Compound  Space group  Functional  Remark  Result
Ti2Zr2Ge3  C2/m  SOGGA11  -  mean density of states in a window of roughly ±0.2 eV centred on E_F 0.648 states/eV per atom
Pb3HgS4  P4/mmm  DFT (r2SCAN)  -  ΔH_f -0.49 eV/atom
Sn2Pb3SSe4  R3m  PET-OMat-S (machine-learned potential)  -  ΔH_f -0.51 eV/atom
InAlAu2S4  P2221  MGGAC  -  calculated E_g (direct) 1.585 eV
Sb2Ga2S5Se  C2  hybrid DFT (HSE06)  doubtful  electron effective mass 0.67 mₑ
Ga2In3BN6  P3m1  PET-OMAD-S (machine-learned potential)  -  frequency of the lowest Γ-point optical mode (negative values denote imaginary frequencies) -140.5 cm-1
PdCo2Pt  P3m1  PET-OMat-S (machine-learned potential)  -  V/N 13.4 Å^3/atom
FePdAl2  P4/mmm  DFT (PBEsol)  without LO-TO splitting  highest phonon wavenumber at q = 0 (without LO–TO splitting) 427 cm-1